## InGaZnO₄ in the amorphous phase, O atom (bonded to 1 In, 1 Ga and 1 Zn; 3.51 Å from the defect) at an O vacancy holding one H (charge -1; as H on metal; the missing O was bonded to 2 Ga and 1 Zn; nearest metals Ga at 1.9 Å, Zn at 2.1 Å, Ga at 2.7 Å, Ga at 3.1 Å and Zn at 3.4 Å)
r²SCAN results
remark: not checked against measurements; a learned potential made the glass; it may ionize in a larger cell; metals trap two of the electrons, and in HSE06 such forms are almost never as stable as charge +1; without the cell's charged background, about 0.2 eV higher per unit of positive charge; with the core hole its sign may differ
initial-state contribution to the O 1s binding energy shift from the average over O atoms in the defect-free film: 0.00 eV
initial-state O 1s core-level binding energy shift relative to the same atom in the defect-free structure: 0.18 eV

## amorphous In2O3, O atom (bonded to 4 In; 3.20 Å from the defect) at an O vacancy holding one H (charge +1; as H on metal; the missing O was bonded to 4 In; nearest metals In at 1.9 Å, In at 2.2 Å, In at 2.3 Å, In at 2.5 Å and In at 3.7 Å)
r²SCAN results
remark: not checked against measurements; a learned potential made the glass; without the cell's charged background, about 0.2 eV higher per unit of positive charge; with the core hole its sign may differ
initial-state contribution to the O 1s binding energy shift from the average over O atoms in the defect-free film: 0.08 eV
initial-state O 1s core-level binding energy shift relative to the same atom in the defect-free structure: 0.05 eV